Simulation summary

Compound, Case, Method, Remark, Reactive adsorption energy from the gas (negative if exothermic) [eV]
Si2Cl6 on amorphous InGaZnO4 with 6.9 OH/nm², "coverage 0.86 per nm², reacted: split into Si2Cl5 (on O) and Cl (on Ga), 1 Si-Cl bond opened", RPBE-D3//r2SCAN+rVV10, "not checked against measurements; one small patch, and a learned potential made the glass; the surface is metastable, as it has a lower form; other products may be lower", -2.20
tBuCOOH adsorbed on amorphous HfO2 with 6.7 OH per nm², "coverage 0.84 per nm², reacted: split into C5H9O2 (on Hf) and H (on O), 1 O-H bond opened", RPBE-D3//r2SCAN+rVV10, "not checked against measurements; one small patch, and a learned potential made the glass; other products may be lower", -1.18
"H2S on O-precovered Mo(110) (half monolayer, threefold hollows, 2×1 periodicity)", "coverage 0.89 per nm², reacted: split into SH (on Mo) and H (on Mo), 1 S-H bond opened", rev-vdW-DF2, not checked against measurements; other products may be lower, -1.76
CO/Si(100)-(2×1)-H (one H bonded to each dimer atom), "coverage 0.85 per nm², reacted: its C on 2 Si, inserted into a surface bond, and in the surface 1 Si-Si bond opened", RPBE-D3//r2SCAN+rVV10, not checked against measurements; other products may be lower, -0.21
"Hf(NEtMe)4 adsorbed on Ru(0001), with a full layer of H in fcc hollows", "coverage 0.63 per nm², reacted: HfC12H33N4 (with H from the surface, unbound)", r2SCAN+rVV10, not checked against measurements; other products may be lower, -1.58
SF6 adsorbed on bare Rh(111), "coverage 1.01 per nm², reacted: split into SF3 (on Rh) and 3 × F (on Rh), 3 S-F bonds opened", r2SCAN+rVV10, this method missed its lab check; other products may be lower, -1.88
"SiCl4 adsorbed on bare Ge(100), with buckled dimers (p(2×2))", "coverage 0.78 per nm², reacted: split into SiCl3 (on Ge) and Cl (on Ge), 1 Si-Cl bond opened", HSE06-D3//r2SCAN+rVV10, the same calculation in r2SCAN+rVV10 missed its lab check; other products may be lower, -2.00
"hexafluorobutadiene adsorbed on AlN(0001), with NH2 on three in four of the top Al atoms and NH3 on the rest", "coverage 1.00 per nm², reacted: split into C4HF5 (with H from the surface, on N) and F (unbound), 1 C-F bond opened", ωB97M-V//r2SCAN+rVV10, not checked against measurements; the slab has an unscreened polarization field; other products may be lower, -2.46